Calculated properties

* Pca2₁ HfO2 with 6.25% Sr on cation sites, compensated by vacancies on 3.12% of O sites, polar-phase (111) in-plane lattice, ε_∥ = +2%, this phase in its lowest-energy epitaxial orientation, single quasirandom Hf30Sr2O62 supercell: r²SCAN+rVV10 (remark: the best-oriented polar phase is strongly distorted) effective coordination number of Sr 6.8, mean bond length of Sr 2.498 Å, effective coordination number of Hf 6.4, mean bond length of Hf 2.128 Å, effective coordination number of O 3.3, mean bond length of O 2.133 Å